First-principles data

| crystal | symmetry | case | theory | remark | isotropic ²⁹Si hyperfine coupling a [MHz] | axial ²⁹Si hyperfine coupling b (A∥ = a + 2b) [MHz] |
|---|---|---|---|---|---|---|
| beta-Si<sub>3</sub>N<sub>4</sub> | - | pair made of Si-site C and Si-site C, charge -1, spin 1/2, about C1 symmetry, nucleus: Si with 4 N at 1.63 to 1.80 Å, 2.98 Å from the atom with the most spin | DD-PBE0 on HSE06 geometries | this charge is never the stable one; the isotropic part lacks core polarization | -46.4 | -2.69 |
| diamond cubic Si | Fd-3m | interstitial C next to interstitial C, charge -1, spin 1/2, about Cs symmetry, nucleus: Si with 4 Si at 2.32 to 2.36 Å, 3.43 Å from the atom with the most spin, mean of 2 alike | PBEsol on HSE06 geometries | the isotropic part lacks core polarization | -44.6 | -5.63 |
| 4H-SiC | - | Si-site Zn, 4H polytype, charge 0, spin 1, on the hexagonal site of Si, about Cs symmetry, nucleus: Si with 4 C at 1.87 to 1.90 Å, 1.87 Å from the atom with the most spin | DD-PBE0 on HSE06 geometries | the isotropic part lacks core polarization | 9.67 | -0.74 |
| low quartz (SiO<sub>2</sub>) | - | Si-site Cu, charge +1, spin 2, about C2 symmetry, nucleus: Si with 4 O at 1.59 to 1.69 Å, 3.36 Å from the atom with the most spin, mean of 2 alike | r2SCAN on HSE06 geometries | a lower, rearranged state exists; the isotropic part lacks core polarization | 8.98 | -0.30 |
| Si2N2O | Cmc21 | Fe on Si's site, charge -2, spin 2, about C1 symmetry, nucleus: Si with 1 O at 1.65 Å and 3 N at 1.65 to 1.75 Å, 3.06 Å from the atom with the most spin | HSE | the isotropic part lacks core polarization | -2.22 | -0.54 |
| HfSiO4 | I41/amd | P on Si's site, charge 0, spin 1/2, about C2 symmetry, nucleus: Si with 4 O at 1.62 to 1.63 Å, 5.5 Å from the atom with the most spin, mean of 2 alike | r2SCAN on HSE06 geometries | this charge is never the stable one; the isotropic part lacks core polarization | -1.69 | -0.21 |